DFT results

Calculations on gaseous P(SiH3)2 (name: bis(silyl)phosphorus) with binary-encounter-Bethe (BEB) theory on Hartree-Fock orbitals with an ωB97M-V threshold (remark: not checked against measurements) yield a Maxwellian-averaged ionization rate coefficient at an electron temperature of 2 eV of 5.1e-16 m³/s, a Maxwellian-averaged ionization rate coefficient at an electron temperature of 3 eV of 3.8e-15 m³/s, a Maxwellian-averaged ionization rate coefficient at an electron temperature of 5 eV of 2.2e-14 m³/s and a Maxwellian-averaged ionization rate coefficient at an electron temperature of 10 eV of 1e-13 m³/s.

Calculations on gaseous GaBrI (name: bromoiodogallium) with binary-encounter-Bethe (BEB) theory on Hartree-Fock orbitals with an ωB97M-V threshold (remark: not checked against measurements) yield a Maxwellian-averaged ionization rate coefficient at an electron temperature of 2 eV of 5.7e-16 m³/s, a Maxwellian-averaged ionization rate coefficient at an electron temperature of 3 eV of 4.2e-15 m³/s, a Maxwellian-averaged ionization rate coefficient at an electron temperature of 5 eV of 2.4e-14 m³/s and a Maxwellian-averaged ionization rate coefficient at an electron temperature of 10 eV of 1.1e-13 m³/s.

Calculations on gaseous PBr2 (name: phosphorus dibromide) with binary-encounter-Bethe (BEB) theory on Hartree-Fock orbitals with an ωB97M-V threshold (remark: not checked against measurements) yield a Maxwellian-averaged ionization rate coefficient at an electron temperature of 2 eV of 4.3e-16 m³/s, a Maxwellian-averaged ionization rate coefficient at an electron temperature of 3 eV of 3.2e-15 m³/s, a Maxwellian-averaged ionization rate coefficient at an electron temperature of 5 eV of 1.9e-14 m³/s and a Maxwellian-averaged ionization rate coefficient at an electron temperature of 10 eV of 9.1e-14 m³/s.

With binary-encounter-Bethe (BEB) theory on Hartree-Fock orbitals with an ωB97M-V threshold, we obtain for gaseous Sn(hmds)2 (name: bis(bis(trimethylsilyl)amido)tin) (remark: not checked against measurements) a Maxwellian-averaged ionization rate coefficient at an electron temperature of 2 eV of 1.3e-15 m³/s, a Maxwellian-averaged ionization rate coefficient at an electron temperature of 3 eV of 1e-14 m³/s, a Maxwellian-averaged ionization rate coefficient at an electron temperature of 5 eV of 6.8e-14 m³/s and a Maxwellian-averaged ionization rate coefficient at an electron temperature of 10 eV of 3.7e-13 m³/s.

With binary-encounter-Bethe (BEB) theory on Hartree-Fock orbitals with an ωB97M-V threshold, we obtain for gaseous Al(NEt2) (name: (diethylamido)aluminium) (remark: not checked against measurements) a Maxwellian-averaged ionization rate coefficient at an electron temperature of 2 eV of 1e-15 m³/s, a Maxwellian-averaged ionization rate coefficient at an electron temperature of 3 eV of 5.7e-15 m³/s, a Maxwellian-averaged ionization rate coefficient at an electron temperature of 5 eV of 2.9e-14 m³/s and a Maxwellian-averaged ionization rate coefficient at an electron temperature of 10 eV of 1.3e-13 m³/s.

With binary-encounter-Bethe (BEB) theory on Hartree-Fock orbitals with an ωB97M-V threshold, we obtain for gaseous ZrOF (name: fluorooxozirconium) (remark: not checked against measurements; Hartree-Fock's electronic state may differ from DFT's) a Maxwellian-averaged ionization rate coefficient at an electron temperature of 2 eV of 6.5e-16 m³/s, a Maxwellian-averaged ionization rate coefficient at an electron temperature of 3 eV of 3.1e-15 m³/s, a Maxwellian-averaged ionization rate coefficient at an electron temperature of 5 eV of 1.3e-14 m³/s and a Maxwellian-averaged ionization rate coefficient at an electron temperature of 10 eV of 5.3e-14 m³/s.

Calculations on gaseous InCl3(OH2) (name: aquatrichloroindium) with binary-encounter-Bethe (BEB) theory on Hartree-Fock orbitals with an ωB97M-V threshold (remark: not checked against measurements) yield a Maxwellian-averaged ionization rate coefficient at an electron temperature of 2 eV of 2.6e-16 m³/s, a Maxwellian-averaged ionization rate coefficient at an electron temperature of 3 eV of 2.6e-15 m³/s, a Maxwellian-averaged ionization rate coefficient at an electron temperature of 5 eV of 1.9e-14 m³/s and a Maxwellian-averaged ionization rate coefficient at an electron temperature of 10 eV of 1e-13 m³/s.

With binary-encounter-Bethe (BEB) theory on Hartree-Fock orbitals with an ωB97M-V threshold, we obtain for gaseous ZnMe2(NH3) (name: amminedimethylzinc) (remark: not checked against measurements) a Maxwellian-averaged ionization rate coefficient at an electron temperature of 2 eV of 4.2e-16 m³/s, a Maxwellian-averaged ionization rate coefficient at an electron temperature of 3 eV of 3e-15 m³/s, a Maxwellian-averaged ionization rate coefficient at an electron temperature of 5 eV of 1.8e-14 m³/s and a Maxwellian-averaged ionization rate coefficient at an electron temperature of 10 eV of 8.7e-14 m³/s.

Calculations on gaseous InCl(NMe2)2 (name: chlorobis(dimethylamido)indium) with binary-encounter-Bethe (BEB) theory on Hartree-Fock orbitals with an ωB97M-V threshold (remark: not checked against measurements) yield a Maxwellian-averaged ionization rate coefficient at an electron temperature of 2 eV of 6.7e-16 m³/s, a Maxwellian-averaged ionization rate coefficient at an electron temperature of 3 eV of 4.7e-15 m³/s, a Maxwellian-averaged ionization rate coefficient at an electron temperature of 5 eV of 2.9e-14 m³/s and a Maxwellian-averaged ionization rate coefficient at an electron temperature of 10 eV of 1.5e-13 m³/s.

With binary-encounter-Bethe (BEB) theory on Hartree-Fock orbitals with an ωB97M-V threshold, we obtain for gaseous Ti(OEt) (name: ethoxotitanium) (remark: not checked against measurements; Hartree-Fock's electronic state may differ from DFT's; a ground state's spin is unsure) a Maxwellian-averaged ionization rate coefficient at an electron temperature of 2 eV of 1.7e-15 m³/s, a Maxwellian-averaged ionization rate coefficient at an electron temperature of 3 eV of 7e-15 m³/s, a Maxwellian-averaged ionization rate coefficient at an electron temperature of 5 eV of 2.7e-14 m³/s and a Maxwellian-averaged ionization rate coefficient at an electron temperature of 10 eV of 1e-13 m³/s.

With binary-encounter-Bethe (BEB) theory on Hartree-Fock orbitals with an ωB97M-V threshold, we obtain for gaseous Ru(allyl)Cl(CO)3 (name: (allyl)tricarbonylchlororuthenium) (remark: not checked against measurements; Hartree-Fock's electronic state may differ from DFT's) a Maxwellian-averaged ionization rate coefficient at an electron temperature of 2 eV of 4.8e-16 m³/s, a Maxwellian-averaged ionization rate coefficient at an electron temperature of 3 eV of 3.9e-15 m³/s, a Maxwellian-averaged ionization rate coefficient at an electron temperature of 5 eV of 2.5e-14 m³/s and a Maxwellian-averaged ionization rate coefficient at an electron temperature of 10 eV of 1.4e-13 m³/s.

With binary-encounter-Bethe (BEB) theory on Hartree-Fock orbitals with an ωB97M-V threshold, we obtain for gaseous SbH2(OMe) (name: dihydrido(methoxo)antimony) (remark: not checked against measurements) a Maxwellian-averaged ionization rate coefficient at an electron temperature of 2 eV of 2.6e-16 m³/s, a Maxwellian-averaged ionization rate coefficient at an electron temperature of 3 eV of 2.1e-15 m³/s, a Maxwellian-averaged ionization rate coefficient at an electron temperature of 5 eV of 1.3e-14 m³/s and a Maxwellian-averaged ionization rate coefficient at an electron temperature of 10 eV of 6.7e-14 m³/s.

Calculations on gaseous CoCp(C2H4)2 (name: (cyclopentadienyl)bis(ethylene)cobalt) with binary-encounter-Bethe (BEB) theory on Hartree-Fock orbitals with an ωB97M-V threshold (remark: not checked against measurements; Hartree-Fock's electronic state may differ from DFT's) yield a Maxwellian-averaged ionization rate coefficient at an electron temperature of 2 eV of 1.1e-15 m³/s, a Maxwellian-averaged ionization rate coefficient at an electron temperature of 3 eV of 6.4e-15 m³/s, a Maxwellian-averaged ionization rate coefficient at an electron temperature of 5 eV of 3.4e-14 m³/s and a Maxwellian-averaged ionization rate coefficient at an electron temperature of 10 eV of 1.6e-13 m³/s.

With binary-encounter-Bethe (BEB) theory on Hartree-Fock orbitals with an ωB97M-V threshold, we obtain for gaseous ZnMe(StBu) (name: (tert-butanethiolato)(methyl)zinc) (remark: not checked against measurements) a Maxwellian-averaged ionization rate coefficient at an electron temperature of 2 eV of 6.9e-16 m³/s, a Maxwellian-averaged ionization rate coefficient at an electron temperature of 3 eV of 4.8e-15 m³/s, a Maxwellian-averaged ionization rate coefficient at an electron temperature of 5 eV of 2.9e-14 m³/s and a Maxwellian-averaged ionization rate coefficient at an electron temperature of 10 eV of 1.4e-13 m³/s.

Calculations on gaseous ReCl4 (name: rhenium tetrachloride) with binary-encounter-Bethe (BEB) theory on Hartree-Fock orbitals with an ωB97M-V threshold (remark: not checked against measurements; Hartree-Fock's electronic state may differ from DFT's) yield a Maxwellian-averaged ionization rate coefficient at an electron temperature of 2 eV of 2.5e-16 m³/s, a Maxwellian-averaged ionization rate coefficient at an electron temperature of 3 eV of 2.4e-15 m³/s, a Maxwellian-averaged ionization rate coefficient at an electron temperature of 5 eV of 1.8e-14 m³/s and a Maxwellian-averaged ionization rate coefficient at an electron temperature of 10 eV of 1e-13 m³/s.

With binary-encounter-Bethe (BEB) theory on Hartree-Fock orbitals with an ωB97M-V threshold, we obtain for gaseous Te(NH2)(NEtMe) (name: amido(ethylmethylamido)tellurium) (remark: not checked against measurements) a Maxwellian-averaged ionization rate coefficient at an electron temperature of 2 eV of 9.1e-16 m³/s, a Maxwellian-averaged ionization rate coefficient at an electron temperature of 3 eV of 5.5e-15 m³/s, a Maxwellian-averaged ionization rate coefficient at an electron temperature of 5 eV of 2.9e-14 m³/s and a Maxwellian-averaged ionization rate coefficient at an electron temperature of 10 eV of 1.3e-13 m³/s.